First-principles data

* bare noncrystalline Al2O3, reaction [C4H12NSi]* + MoCl5 → Cl* + [C4H12NSi]MoCl4* at a full inhibitor layer of (dimethylamino)trimethylsilane (bound by SiMe3(NMe2) → SiC4H12N* + CH3*; 0.9 per nm²), lateral cell area 1.11 nm², under 10 Pa of gas: transition-state theory on optB88-vdW//r2SCAN+rVV10 (remark: not checked against measurements; from a constrained structure, not a true saddle; in the adsorbed product the ligand only bridges to the surface; one patch of a glass that a learned potential made; the product can fall back, so it assumes a further step that takes 1 s; the true top may be higher; with estimated vibrations) common logarithm of the net per-site reaction rate in s⁻¹ at 250 °C, competition from other reactions ignored -11.8, common logarithm of the net per-site reaction rate in s⁻¹ at 400 °C, competition from other reactions ignored -11.9, common logarithm of the net per-site reaction rate in s⁻¹ at 550 °C, competition from other reactions ignored -12.3
* clean Mo(110), reaction MoCl5 → MoCl4* + Cl* at a full inhibitor layer of ethanethiol (bound by EtSH → C2H5S* + ½ H2; 5.9 per nm²), less one molecule per cell,, lateral cell area 1.54 nm², under 10 Pa of gas: transition-state theory on r2SCAN+rVV10 (remark: not checked against measurements; an unconfirmed saddle; the inhibitors move aside, over an unknown barrier; the product can fall back, so it assumes a further step that takes 1 s; with estimated vibrations) common logarithm of the net per-site reaction rate in s⁻¹ at 250 °C, competition from other reactions ignored 1.4, common logarithm of the net per-site reaction rate in s⁻¹ at 400 °C, competition from other reactions ignored 1.1, common logarithm of the net per-site reaction rate in s⁻¹ at 550 °C, competition from other reactions ignored 0.9
* clean (100)-oriented TiN surface, reaction MoCl5 → MoCl4* + Cl* at a full inhibitor layer of butyltrihydroxysilane (bound by Si(nBu)(OH)3 → SiC4H11O3* + ½ H2; 5.6 per nm²), less one molecule per cell,, lateral cell area 1.78 nm², under 10 Pa of gas: transition-state theory on rev-vdW-DF2//r2SCAN+rVV10 (remark: not checked against measurements; a product has no bond to the surface, and might desorb; an unconfirmed saddle; the adsorbed precursor is ionized, so this holds only at about one per cell; the product can fall back, so it assumes a further step that takes 1 s; with estimated vibrations) common logarithm of the net per-site reaction rate in s⁻¹ at 250 °C, competition from other reactions ignored 0.9, common logarithm of the net per-site reaction rate in s⁻¹ at 400 °C, competition from other reactions ignored -2.6, common logarithm of the net per-site reaction rate in s⁻¹ at 550 °C, competition from other reactions ignored -4.8
* a-HfO2 slab with 6.7 surface OH per nm², reaction O-H* + HfCpCl3 → O-Hf(C5H5)Cl2* + HCl (HfCpCl3 = trichloro(cyclopentadienyl)hafnium) at a full inhibitor layer of (dimethylamino)trimethylsilane (bound by SiMe3(NMe2) + H* → SiC3H9* + C2H7N; 2.5 per nm²), lateral cell area 1.19 nm², under 10 Pa of gas: transition-state theory on r2SCAN+rVV10 (remark: not checked against measurements; from a constrained structure, not a true saddle; one patch of a glass that a learned potential made; with estimated vibrations) common logarithm of the net per-site reaction rate in s⁻¹ at 150 °C, competition from other reactions ignored -11.9, common logarithm of the net per-site reaction rate in s⁻¹ at 250 °C, competition from other reactions ignored -10.2, common logarithm of the net per-site reaction rate in s⁻¹ at 350 °C, competition from other reactions ignored -9.0
* clean Ru(0001), reaction HfCl4 → HfCl3* + Cl* at a full inhibitor layer of diethyl disulfide (bound by Et2S2 → 2 C2H5S*; 2.5 per nm²), lateral cell area 1.57 nm², under 10 Pa of gas: transition-state theory on optB88-vdW//r2SCAN+rVV10 (remark: not checked against measurements; the inhibitors move aside, over an unknown barrier; the product can fall back, so it assumes a further step that takes 1 s; the top may be a constrained point on the way into the layer; with estimated vibrations) common logarithm of the net per-site reaction rate in s⁻¹ at 150 °C, competition from other reactions ignored -1.9, common logarithm of the net per-site reaction rate in s⁻¹ at 250 °C, competition from other reactions ignored -3.3, common logarithm of the net per-site reaction rate in s⁻¹ at 350 °C, competition from other reactions ignored -4.9
* amorphous Si3N4 with surface densities of 4.3 NH2 and 4.3 NH per nm², reaction N-H* + Hf(NEtMe)4 → N-Hf(NEtMe)3* + HNEtMe (Hf(NEtMe)4 = tetrakis(ethylmethylamido)hafnium), lateral cell area 2.33 nm², under 10 Pa of gas: transition-state theory on rev-vdW-DF2//r2SCAN+rVV10 (remark: this method missed its lab check on sticking probabilities; its edge-sharing tetrahedra may be unusually reactive; one patch of a glass that a learned potential made; the slab has a lower form) common logarithm of the net per-site reaction rate in s⁻¹ at 150 °C, competition from other reactions ignored 1.9, common logarithm of the net per-site reaction rate in s⁻¹ at 250 °C, competition from other reactions ignored 0.6, common logarithm of the net per-site reaction rate in s⁻¹ at 350 °C, competition from other reactions ignored -0.3, common logarithm of the net per-site reaction rate in s⁻¹ at 450 °C, competition from other reactions ignored -0.9
* methylated amorphous SiO2 (a model of SiOCH), with 2.8 Si-CH3 and 1.4 OH per nm², reaction OH* + PhPO3H2 → C6H6O3P* + H2O (PhPO3H2 = phenylphosphonic acid), 1.45 nm² cell, gas at 10 Pa: transition-state theory on HSE06-D3(BJ)//r2SCAN+rVV10 (remark: r2SCAN+rVV10 missed its lab check on sticking probabilities; one patch of a glass that a learned potential made; the slab may have a lower form) common logarithm of the net per-site reaction rate in s⁻¹ at 150 °C, competition from other reactions ignored -10.1, common logarithm of the net per-site reaction rate in s⁻¹ at 250 °C, competition from other reactions ignored -6.7, common logarithm of the net per-site reaction rate in s⁻¹ at 350 °C, competition from other reactions ignored -5.9, common logarithm of the net per-site reaction rate in s⁻¹ at 450 °C, competition from other reactions ignored -5.3
* clean W(110), reaction Ta(NMe2)5 → Ta(NMe2)4* + NMe2* (Ta(NMe2)5 = pentakis(dimethylamido)tantalum) at a full inhibitor layer of acetic acid (bound by AcOH → C2H3O2* + ½ H2; 7.4 per nm²), less one molecule per cell,, lateral cell area 1.48 nm², under 10 Pa of gas: transition-state theory on rev-vdW-DF2//r2SCAN+rVV10 (remark: not checked against measurements; from a constrained structure, not a true saddle; the final products' energy is unknown; the inhibitors move aside, over an unknown barrier; with estimated vibrations) common logarithm of the net per-site reaction rate in s⁻¹ at 150 °C, competition from other reactions ignored -82.7, common logarithm of the net per-site reaction rate in s⁻¹ at 250 °C, competition from other reactions ignored -68.1, common logarithm of the net per-site reaction rate in s⁻¹ at 350 °C, competition from other reactions ignored -58.2
* a-Ta2O5 slab with 4.7 surface OH per nm², reaction [C6H5N]H* + HfCl4 → [C6H5N]HfCl3* + HCl at a full inhibitor layer of aniline (bound by aniline + OH* → C6H6N* + H2O; 3.9 per nm²), lateral cell area 1.27 nm², under 10 Pa of gas: transition-state theory on optB88-vdW//r2SCAN+rVV10 (remark: not checked against measurements; one patch of a glass that a learned potential made; the slab has a lower form; with estimated vibrations) common logarithm of the net per-site reaction rate in s⁻¹ at 150 °C, competition from other reactions ignored -15.2, common logarithm of the net per-site reaction rate in s⁻¹ at 250 °C, competition from other reactions ignored -12.4, common logarithm of the net per-site reaction rate in s⁻¹ at 350 °C, competition from other reactions ignored -10.4
* m-ZrO2(-111) hydroxylated with 4.5 bridging OH nm⁻², reaction O-[C4H12NSi]* + Zr(NMe2)4 → O-Zr(NMe2)3* + [C4H12NSi]NMe2* (Zr(NMe2)4 = tetrakis(dimethylamido)zirconium) at a full inhibitor layer of bis(dimethylamino)dimethylsilane (bound by SiMe2(NMe2)2 + H* → SiC4H12N* + C2H7N; 2.3 per nm²), less one molecule per cell,, lateral cell area 1.33 nm², under 10 Pa of gas: transition-state theory on optB88-vdW//r2SCAN+rVV10 (remark: not checked against measurements; an unconfirmed saddle; other bonds change too; the product can fall back, so it assumes a further step that takes 1 s; with estimated vibrations) common logarithm of the net per-site reaction rate in s⁻¹ at 150 °C, competition from other reactions ignored -33.4, common logarithm of the net per-site reaction rate in s⁻¹ at 250 °C, competition from other reactions ignored -26.7, common logarithm of the net per-site reaction rate in s⁻¹ at 350 °C, competition from other reactions ignored -24.0
* bare Cu(111), reaction C4H9S* → C4H8 + SH* at a full inhibitor layer of butanethiol (bound by BuSH → C4H9S* + ½ H2; 6.1 per nm²), 1.48 nm² cell: transition-state theory on rev-vdW-DF2//r2SCAN+rVV10 (remark: r2SCAN+rVV10 missed its lab check on layers' densities and losses; a higher saddle may lie on the way; its electronic state is in doubt; with estimated vibrations) common logarithm of the net per-site reaction rate in s⁻¹ at 150 °C, competition from other reactions ignored -10.8, common logarithm of the net per-site reaction rate in s⁻¹ at 250 °C, competition from other reactions ignored -6.3, common logarithm of the net per-site reaction rate in s⁻¹ at 350 °C, competition from other reactions ignored -3.2, common logarithm of the net per-site reaction rate in s⁻¹ at 450 °C, competition from other reactions ignored -0.9
* bare C54-phase TiSi2(001), reaction EtOH → C2H5O* + H* (by C-H scission, with further changes of bonds; EtOH = ethanol), lateral cell area 1.57 nm², under 10 Pa of gas: transition-state theory on optB88-vdW//r2SCAN+rVV10 (remark: r2SCAN+rVV10 missed its lab check on sticking probabilities; assumes that the H is carried off; other bonds change too; the slab has a lower form; with estimated vibrations) common logarithm of the net per-site reaction rate in s⁻¹ at 150 °C, competition from other reactions ignored -1.2, common logarithm of the net per-site reaction rate in s⁻¹ at 250 °C, competition from other reactions ignored 0.3, common logarithm of the net per-site reaction rate in s⁻¹ at 350 °C, competition from other reactions ignored 0.4, common logarithm of the net per-site reaction rate in s⁻¹ at 450 °C, competition from other reactions ignored 0.5
* clean Pt(111), reaction Ru(tmm)(CO)3 → C7H5O3Ru* + H* (by C-H scission; Ru(tmm)(CO)3 = tricarbonyl(trimethylenemethane)ruthenium) at a full inhibitor layer of acetylacetone (enol) (bound by Hacac → C5H7O2* + ½ H2; 2.4 per nm²), lateral cell area 1.67 nm², under 10 Pa of gas: transition-state theory on rev-vdW-DF2//r2SCAN+rVV10 (remark: not checked against measurements; assumes that the H is carried off; with estimated vibrations) common logarithm of the net per-site reaction rate in s⁻¹ at 150 °C, competition from other reactions ignored -28.7, common logarithm of the net per-site reaction rate in s⁻¹ at 250 °C, competition from other reactions ignored -23.6, common logarithm of the net per-site reaction rate in s⁻¹ at 350 °C, competition from other reactions ignored -20.1